[r2SCAN+rVV10] α-cristobalite SiO2(101) with a single-silanol density of 4.9 nm⁻², reaction O-SiH2(NHtBu)* + N2O → O-SiH(NHtBu)(OH)* + N2 (oxidant's insertion; following O-H* + SiH2(NHtBu)2 → O-SiH2(NHtBu)* + tBuNH2; the grafted Si is bonded to one O of the surface), 1.63 nm² cell (remark: not checked against measurements; a lower path may exist): transition-state energy above the adsorbed reactants = 2.09 eV, transition-state energy relative to the separated reactants = 1.76 eV, E(TS) − E(adsorbed products) = 6.16 eV, overall energy barrier including desorption (largest rise from any state to a subsequent one) = 2.09 eV
[RPBE//r2SCAN+rVV10] Si(100)-2×1 fully terminated by H–Si–Si–H dimers, reaction Si-H* + InCp → Si-In* + CpH (ligand exchange on a hydrogen-ended surface), 1.18 nm² cell (remark: not checked against measurements): transition-state energy above the adsorbed reactants = 1.38 eV, transition-state energy relative to the separated reactants = 1.62 eV, E(TS) − E(adsorbed products) = 0.77 eV, overall energy barrier including desorption (largest rise from any state to a subsequent one) = 1.62 eV
[rev-vdW-DF2//r2SCAN+rVV10] hydroxylated α-Al2O3(0001), with 15.3 bridging OH per nm², reaction O-H* + Sn(tBu)(NMe2)3 → O-Sn(tBu)(NMe2)2* + HNMe2 (first ligand exchange), 1.37 nm² cell (remark: r2SCAN+rVV10 missed its lab check on barriers; a lower path may exist): transition-state energy above the adsorbed reactants = 0.82 eV, transition-state energy relative to the separated reactants = -0.20 eV, E(TS) − E(adsorbed products) = 0.00 eV
[rev-vdW-DF2//r2SCAN+rVV10] Ge(001) surface with a 2×1 surface unit cell and Cl termination, reaction GeH4(g) + Cl* → GeH3* + HCl(g) (exchange with a surface group; the two bonds swap partners) at a surface Ge atom, 2.56 nm² cell (remark: not checked against measurements): transition-state energy relative to the adsorbed state = 1.26 eV, transition-state energy relative to the separated reactants = 1.15 eV, reverse activation barrier measured from the adsorbed final state = 1.21 eV, overall energy barrier including desorption (largest rise from any state to a later one) = 1.26 eV
[rev-vdW-DF2//r2SCAN+rVV10] β-Si3N4(0001) surface with 6.0 Cl atoms and 6.0 NH groups per nm², etch step (*N)2(*NH)SiCl + H2O(g) → (*N)(*NH)SiCl(OH) + *NH (H2O breaking the Si-N back bond (to *N)), 1.50 nm² cell (remark: r2SCAN+rVV10 missed its lab check on barriers): intrinsic activation barrier (referenced to the adsorbed reactants) = 2.15 eV, transition-state energy relative to the separated reactants = 2.00 eV, E_a (reverse) = 1.49 eV
[r2SCAN+rVV10] dimerized Si0.5Ge0.5(100)-(2×1) with all dimer atoms singly capped by fluorine, etch step F2(g) → F (on a further Si) + F (on the site's own Si), with the surface's Ge-Si and Si-Ge parted (the first reaction of F2 near the Si-Si back bond of (*Ge)(*Si)SiF2; once the site has reacted with 1 F2), at a site with one Si that starts bonded to F at 1.59, F at 1.59, Si at 2.34 and Ge at 2.38 Å, 1.22 nm² cell (remark: this method missed its lab check on barriers; another bond may react more easily; one random arrangement of the alloy; the saddle may be that of another motion): intrinsic activation barrier (referenced to the adsorbed reactants) = 0.04 eV, transition-state energy relative to the separated reactants = -0.15 eV, E_a (reverse) = 7.06 eV, effective barrier (largest energy rise from an earlier to a later state along the pathway) = 0.04 eV